Computed values

According to HSE06 hybrid DFT, interstitial F in InGaZnO4 in P2/m, #10 (cation-ordered phase, lowest-total-energy configuration at each defect charge) (remark: the supercell may bias an open shell's anisotropy; not checked against measurements) has a transition level above the valence band top at a hydrostatic volume change of -1.5% (0/-1) of 0.879 eV, a transition level above the valence band top at a hydrostatic volume change of +1.5% (0/-1) of 1.013 eV, a transition level above the valence band top at -2% biaxial strain in the (001) plane (0/-1) of 0.968 eV, a transition level above the valence band top at +2% biaxial strain in the (001) plane (0/-1) of 0.864 eV, a transition level above the valence band top at -1% strain under uniaxial stress along [100] (0/-1) of 0.948 eV and a transition level above the valence band top at +1% strain under uniaxial stress along [100] (0/-1) of 0.948 eV. At the rev-vdW-DF2//r2SCAN+rVV10 level, the reaction SiHCl3(g) → SiHCl2* + Cl* (dissociative adsorption; SiHCl2 goes to the C atom and Cl to the Si atom) at an atom of a step's edge and a top atom bonded to it (bare C and bare Si) on stepped (0001) surface of 4H-SiC (bilayer step height), all other surface sites capped by H (2.62 nm² simulation cell) (remark: not checked against measurements) shows an adsorption energy before reaction (negative if bound) of -0.58 eV and a reaction energy (from the separated reactants to the product) of -2.47 eV. According to r2SCAN meta-GGA, F-43m InP containing 3.1×10²⁰ cm⁻³ of Si_In defects (1.56% of In sites) (periodically arranged neutral impurities, cell dimensions from r2SCAN+rVV10 for the undoped crystal, no spin-orbit interaction) (remark: not checked against measurements) has a number of free electrons per dopant of 1. According to PBE0-D3(BJ)//ωB97X-D3(BJ), gaseous SeCl⁺ (triplet, cation of: selenium monochloride) (remark: the singlet is spin-contaminated, so the true gap is probably about twice this) has an electronic energy of the singlet relative to the triplet of 0.32 eV. According to optB88-vdW//r2SCAN+rVV10, the reaction Hf(NMe2)4 → C8H23HfN4* + H* (by C-H scission; Hf(NMe2)4 = tetrakis(dimethylamido)hafnium) at a full inhibitor layer of acetic acid (bound by AcOH → C2H3O* + O* + ½ H2; 3.9 per nm²) on bare Mo(110) (1.54 nm² cell) (remark: not checked against measurements; a product has no bond to the surface, and might desorb) has a reaction energy (from the separated reactants to the adsorbed products) of -0.50 eV. At the HSE06-D3(BJ)//r2SCAN+rVV10 level, the etch step (*Si)2SiF2 + H2O(g) → (*Si)SiF2(OH) + *SiH (H2O breaking the Si-Si back bond; once the site has reacted with 1 HF) on Si(111) covered by 1 ML H (one per top Si atom) (in-plane supercell area: 1.15 nm2) (remark: not checked against measurements) shows an adsorption energy before reaction (negative if bound) of -0.20 eV and a reaction energy (from the separated reactants to the product) of -0.63 eV. At the r2SCAN+rVV10 + SOC level, N on Cl's site in free-standing monolayer ZrNCl (β) (remark: such values missed their lab check) shows a transition level above valence band (+2/+1) of -0.23 eV, a transition level below conduction band (+2/+1) of 2.42 eV, a transition level relative to the vacuum level (+2/+1) of -7.17 eV, a transition level above valence band (+1/0) of 0.93 eV, a transition level below conduction band (+1/0) of 1.26 eV and a transition level relative to the vacuum level (+1/0) of -6.02 eV. According to r2SCAN+rVV10, a surface Si atom (bonded to 4 O; 4.1 Å below the surface's top heavy atom; one of 6 alike) of amorphous SiO2 with 2.1 OSiMe3 and 2.1 OH per nm² (remark: one small patch, and a learned potential made the glass; the surface is metastable, as it has a lower form) has a shortest bond length Si-O of 1.60 Å and a longest bond length Si-O of 1.65 Å. At the scalar-relativistic MP2 level, an isolated neutral Ge–W atom pair (lowest state found, referenced to the free atoms) (remark: not checked against measurements) shows an interaction energy (0.9 Å apart) of 282.9 eV. According to r2SCAN+rVV10, the α-PbO2 phase of TiO2 with 2 germanium in place of titanium per 8 formula units (one quasi-random cell, stress-free, space group Pc) (remark: not checked against measurements; the α-PbO2-type cell's phonons weren't tested) has a shortest lattice constant of 4.496 Å, a middle lattice constant of 4.858 Å, a longest lattice constant of 5.435 Å, a volume per formula unit of 29.68 Å³ and a largest displacement from an ideal site of 0.10 Å. According to RPBE//rev-vdW-DF2, the reaction Ru(EtCp)2* → Ru(EtCp)* + (EtCp)* on Ru(0001) precovered with 7.5 O per nm² (periodic surface cell of 1.59 square nanometres) (remark: DFT didn't follow the whole path) has an energy of the transition state relative to the gas-phase reactant of 2.49 eV. According to r2SCAN+rVV10, the band of the torsion of OH bonded to Hf (mixed with the Hf-O stretch of OH bonded to Hf; 4 modes per cell) at the reacting site before the step O-H* + HfI4 → O-HfI3* + HI on hydroxylated (-111) surface of monoclinic HfO2 with 2.3 terminal OH/nm² and 2.3 bridging OH/nm² (slab model with a cell area of 1.3 nm²) (remark: such values missed their lab check in r2SCAN+rVV10; less sure, as it couples to atoms that were held) has a harmonic wavenumber of the band's lowest mode of 528 cm-1 and a harmonic wavenumber of the band's highest mode of 539 cm-1.